Computed values

compound; system; theory; remark; stable defect charge at EF − EV = 0, with EV that of a-HfO2 [e]; equilibrium defect charge in the n-type limit, EF = EC of amorphous HfO2 [e]
an O vacancy with 2 N in place of 2 O beside it near the interface of amorphous HfO2 on amorphous SiO2; 1.2 Å into the amorphous HfO2 from interface 1; r²SCAN; "one site in one model; shallow levels aren't counted; involves a charge at which two N have bonded as N2 or its anion; the defect moves or rebonds away from this site; a nearby site is lower; a lower state of another sort isn't counted"; 6; -2